Computed values

compound  symmetry  method  RPA reaction energy for releasing solid La [eV per La atom]
tetragonal lanthanum ruthenium silicide LaRu2Si2  I4/mmm  the RPA on a reaction (on r2SCAN's orbitals)  1.67